ordered CdS0.6Te0.4 (space group Imm2, No. 44)
functional: BEEF-vdW
ΔH_f: -0.57 eV/atom

PdAl2 (space group Fm-3m, No. 225), under +4.5% shear between [110] and [001]
functional: PET-MAD-S 1.6 (machine-learned potential)
strain energy E_s: 3.241 meV per atom
stress in shear: 1.327 GPa

Be4SO3 (space group Amm2, No. 38)
functional: DFT (PBEsol)
static relative permittivity: 9.1

SrHOBr (space group P63mc, No. 186)
functional: DFT (PBEsol)
elastic stiffness constant C13: 20.13 GPa
elastic stiffness constant C33: 62.51 GPa
elastic stiffness constant C44: 10.02 GPa
Poisson's ratio ν_H in the Hill approximation: 0.323
polycrystalline P-wave velocity: 3.800 km s⁻¹
polycrystalline transverse sound velocity: 1.942 km s⁻¹

GaAl2B2Sb5 (space group R3m, No. 160), ε_[0001] = -1.5%, uniaxial
functional: vdW-DF2
remark: without LO-TO splitting
maximum zone-center phonon frequency (no LO-TO splitting): 529 cm⁻¹

Ba2AlNbO6 (space group Fm-3m)
functional: SOGGA
ΔH_f: -3.05 eV/atom

MnFeInGa (space group Pmmm, No. 47), -1% equibiaxial strain in (010)
functional: HSE06 hybrid DFT
lowest zone-centre optic mode frequency (negative when imaginary): 95.38 cm⁻¹

In4AlPSb4 (space group R3m, No. 160)
functional: PET-MAD-S 1.6 (machine-learned potential)
bulk modulus B_0: 48 GPa

Hf2TaSe3Te3 (space group P3m1, No. 156), -4.5% equibiaxial strain in (0001)
functional: rVV10
lowest zone-centre optic mode frequency (negative when imaginary): 18.03 cm⁻¹

Rb2KNaAu4Se2S2 (space group Imm2, No. 44)
functional: DFT (PBEsol)
electron effective mass: 0.37 m₀

B2 RuAl (space group Pm-3m), -1% biaxial strain in the (110) plane
functional: HSE06 hybrid DFT
density of states within about 0.2 eV of the Fermi energy: 0.619 states/eV per atom
average v_F: 6.798 10⁵ m/s

Zr2Ti2PbP (space group I4mm, No. 107)
functional: WC
remark: doubtful: it includes the strain energy of another functional's geometry
ΔH_f: -0.70 eV/atom

B19 MoPt, ε_[001] = +1%, uniaxial
functional: AM05
volume: 14.8 Å³ per atom

ZnAlPSe (space group R3m, No. 160), +2.4% equibiaxial strain in (0001)
functional: r2SCAN0
theoretical smallest direct gap: 3.783 eV

CuNbVO6 (space group P1, No. 1)
functional: DFT (PBEsol)
volume: 13.3 Å³ per atom

YTiIr2Al (space group I-4m2, No. 119)
functional: DFT (PBEsol)
density of states within about 0.2 eV of the Fermi energy: 0.752 states/eV per atom
VRH shear modulus G: 27.76 GPa
isotropic Young's modulus in the Voigt–Reuss–Hill (VRH) scheme: 78.59 GPa
elastic stiffness constant C11: 174.2 GPa
elastic stiffness constant C12: 137.7 GPa
elastic stiffness constant C13: 137.6 GPa

GaAl3N3As (space group Cm, No. 8), 2 GPa
functional: r2SCAN meta-GGA
longest N–neighbour distance in the first coordination sphere: 2.118 Å
relative volume change: -1.403 %

La2Ag2SiZn (space group P3m1)
functional: PET-OMat-S (machine-learned potential)
volume: 24.2 Å³ per atom

Rb2AuAs (space group Cmcm, No. 63)
functional: HSE06 hybrid DFT
lowest zone-centre optic mode frequency (negative when imaginary): 38.22 cm⁻¹

Ta2V2C3 (space group R3m, No. 160)
functional: r2SCAN meta-GGA
mass per unit volume: 10.69 g/cm³
average nearest-neighbor distance: 2.112 Å
unit-cell parameter a: 3.032 Å
cell length c: 29.27 Å
average V-site bond length (first coordination sphere): 2.094 Å

IrCu2 (space group P-3m1, No. 164)
functional: r2SCAN meta-GGA
remark: without LO-TO splitting
maximum zone-center phonon frequency (no LO-TO splitting): 252 cm⁻¹

TiMo (space group Imma)
functional: r2SCAN meta-GGA
theoretical band gap: 0.00 eV

Hf3Mn2In (space group Cmmm, No. 65)
functional: optPBE-vdW
bulk modulus B_0: 138 GPa

NbMoSe3Te (space group P3m1)
functional: rev-vdW-DF2
density of states within about 0.2 eV of the Fermi energy: 0.538 states/eV per atom